DFT results

Hf1 O4 Zr1 (space group Pc), (Si(Hf) + C(O)) complex, polar orthorhombic phase, Hf and Zr in alternate (001) planes, charge +1, spin 1/2, on the O site with 2 Hf and 1 Zr at a mean 2.11 Å, about C1 symmetry, nucleus: C with 1 O at 1.44 Å, 1 Si at 1.85 Å and 1 Zr at 2.45 Å, part of the defect and with the most spin by hybrid DFT (HSE06) => smallest-magnitude principal value of the ¹³C hyperfine tensor 31.3 MHz, principal ¹³C hyperfine coupling constant of intermediate magnitude 35.8 MHz, principal ¹³C hyperfine coupling constant of largest magnitude 242 MHz, core-polarization correction to the ¹³C Fermi-contact hyperfine coupling -79.9 MHz
4H-SiC (space group P63mc), (S(C) + C(Si)) complex, 4H polytype, charge +1, spin 1/2, on the hexagonal site of C and the quasi-cubic site of Si, about Cs symmetry, nucleus: C with 1 C at 1.56 Å and 3 Si at 1.89 to 1.96 Å, 1.56 Å from the atom with the most spin, mean of 2 alike by hybrid DFT (HSE06) => smallest-magnitude principal value of the ¹³C hyperfine tensor -13.1 MHz, principal ¹³C hyperfine coupling constant of intermediate magnitude -17.0 MHz, principal ¹³C hyperfine coupling constant of largest magnitude -18.7 MHz, core-polarization correction to the ¹³C Fermi-contact hyperfine coupling 1.26 MHz
C (space group Fd-3m), Hf on C's site, charge -1, spin 1/2, about D2d symmetry, nucleus: C with 4 C at 1.49 to 1.57 Å, 2.6 Å from the atom with the most spin, mean of 8 alike by hybrid DFT (HSE06) => smallest-magnitude principal value of the ¹³C hyperfine tensor 59.1 MHz, principal ¹³C hyperfine coupling constant of intermediate magnitude 59.3 MHz, principal ¹³C hyperfine coupling constant of largest magnitude 61.9 MHz, core-polarization correction to the ¹³C Fermi-contact hyperfine coupling 0.74 MHz
corundum (Al2O3), (Ca(Al) + C(O)) complex, charge 0, spin 1/2, about C1 symmetry, nucleus: C with 1 O at 1.51 Å, 3 Al at 1.91 to 2.14 Å and 1 Ca at 2.31 Å, part of the defect and with the most spin by hybrid DFT (HSE06) (remark: this charge is never the stable one) => smallest-magnitude principal value of the ¹³C hyperfine tensor -10.2 MHz, principal ¹³C hyperfine coupling constant of intermediate magnitude -14.4 MHz, principal ¹³C hyperfine coupling constant of largest magnitude 191 MHz, core-polarization correction to the ¹³C Fermi-contact hyperfine coupling -76.3 MHz
zinc-blende GaAs (space group F-43m), C on As's site next to a vacancy of As, charge -1, spin 1/2, about C1 symmetry, nucleus: C with 4 Ga at 1.98 to 2.07 Å, part of the defect, 4.67 Å from the atom with the most spin by hybrid DFT (HSE06) (remark: this charge is never the stable one) => smallest-magnitude principal value of the ¹³C hyperfine tensor -0.20 MHz, principal ¹³C hyperfine coupling constant of intermediate magnitude -0.26 MHz, principal ¹³C hyperfine coupling constant of largest magnitude 0.71 MHz, core-polarization correction to the ¹³C Fermi-contact hyperfine coupling -0.19 MHz